DFT results

Formula  Symmetry  Method  Result
Cs2Mg3MoF12  C2/m  r2SCAN+U  d_NN(Mg–F) 1.93 Å; d_NN(Mo–F) 1.95 Å; d_NN(Cs–F) 3.06 Å
C18H17N3O  P2_1  r2SCAN+rVV10  electron effective mass along the b axis 23 mₑ; m_e* at 5° from a 30 mₑ
Ni6BAs2  P-62m  r²SCAN  computed energy gap 0.00 eV
intermetallic Ca8Mg2Rh  C2/m  r²SCAN  color coordinate L* 83; redness (a*) -2; b* 10; colour coordinate C* (CIELAB) 10
intermetallic V3Al7  C2/m  r²SCAN  maximum ρλ over the transport axes 32.9 ×10⁻¹⁶ Ω m²
tantalum nickel selenide (TaNi3Se4)  P-43m  r²SCAN  shear modulus of elasticity 18.7 GPa; modulus of elasticity in tension 49.2 GPa; Poisson ratio 0.31; mass density 6.65 g/cm3; hydrostatic bulk modulus 44.3 GPa; universal anisotropy index (5G_V/G_R + K_V/K_R − 6) 0.85
LaPtCuIn5  Imm2  r²SCAN  computed energy gap 0.00 eV
Mg8PdAg2  C2/m  r²SCAN  Bader partial charge averaged over Mg sites 1.39 e; Bader partial charge averaged over Pd sites -4.34 e; Bader partial charge averaged over Ag sites -3.40 e
barium strontium manganese chloride (BaSr2MnCl8)  P2/m  r2SCAN+U+rVV10  onset of opposite-spin states below the top of the valence band 0.59 eV; width of the fully spin-polarized energy window above the CBM 0.15 eV
hafnium tantalum iron boride (Hf2TaFe5B2)  P4/mbm  r²SCAN  N_5d(E_F) of Hf in states/(eV·Hf atom) 0.097; N_5d(E_F) of Ta in states/(eV·Ta atom) 0.046; N_3d(E_F) of Fe in states/(eV·Fe atom) 0.21; N_2p(E_F) of B in states/(eV·B atom) 0.045
intermetallic Sc4PdPt2  R-3m  r²SCAN  maximum ρλ over the transport axes 20.4 ×10⁻¹⁶ Ω m²
potassium thallium protactinium selenide (K3TlPa2Se6)  C2/m  r2SCAN+rVV10  3p-projected electron count per K site in the occupied bands 6.0; VBM-referenced center of mass of the occupied K 3p partial DOS -14.55 eV; 6s-projected electron count per Tl site in the occupied bands 1.9; VBM-referenced center of mass of the occupied Tl 6s partial DOS -4.73 eV; 6p-projected electron count per Tl site in the occupied bands 1.0; 6d-projected electron count per Pa site in the occupied bands 2.4
rubidium strontium tantalum oxide (RbSrTaO4)  P2_1/m  r²SCAN  valence-band separation E_v1 − E_v2 0.05 eV
intermetallic Ba3In2Ga3  P6_3/mmc  r²SCAN  ΔE_f -0.54 eV per atom
lithium nickel oxide (Li7Ni5O12)  C2  r2SCAN+U  electron effective mass at 3° from the c axis 9.4 mₑ; electron effective mass along the b axis 13 mₑ; effective electron mass at 3° to the a* axis 18 mₑ
intermetallic Ti5GaAl2  I4/mmm  r²SCAN  ΔE_f -0.39 eV per atom